Pb5Si3 in Amm2 was studied in r²SCAN, where its D(E) averaged from about 0.4 eV below to about 0.4 eV above E_F equals 0.396 states/eV per atom and its maximum zone-centre vibrational frequency of the computational cell equals 447.3 1/cm. Within GGA-PBEsol, NiCu4 in I4/m is found to have a D(E) averaged from about 0.4 eV below to about 0.4 eV above E_F of 0.505 states/eV per atom. BeCuAgSnTe4 in I-4 was studied in r²SCAN, where its D(E) averaged from about 0.4 eV below to about 0.4 eV above E_F equals 0.185 states/eV per atom, its maximum zone-centre vibrational frequency of the computational cell equals 442.9 1/cm and its formation energy referenced to the I-42m phases of BeCu2SnTe4 and BeAg2SnTe4 equals 3.269 meV per atom. Within LDA, Au2Cu in P-1 is found to have a D(E) averaged from about 0.4 eV below to about 0.4 eV above E_F of 0.267 states/eV per atom. Within HSE, TiWCoCu in Pmmm is found to have a D(E) averaged from about 0.4 eV below to about 0.4 eV above E_F of 0.611 states/eV per atom and a maximum zone-centre vibrational frequency of the computational cell of 345.7 1/cm. BaSrIn2N2 in Imma was studied in GGA-PBEsol, where its D(E) averaged from about 0.4 eV below to about 0.4 eV above E_F equals 0.215 states/eV per atom, its G_Hill equals 31.52 GPa, its isotropic Young's modulus in the Voigt–Reuss–Hill (VRH) scheme equals 80.14 GPa, its maximum zone-centre vibrational frequency of the computational cell equals 574.6 1/cm, its formation energy referenced to the P4/nmm phases of SrInN and BaInN equals 15.88 meV per atom and its Poisson's ratio (Hill) equals 0.271. V2SiGe in P2_1 was studied in LAK, where its D(E) averaged from about 0.4 eV below to about 0.4 eV above E_F equals 0.527 states/eV per atom. TiMo3S6Te2 in P3m1 was studied in r²SCAN+D3(BJ), where its D(E) averaged from about 0.4 eV below to about 0.4 eV above E_F equals 0.176 states/eV per atom.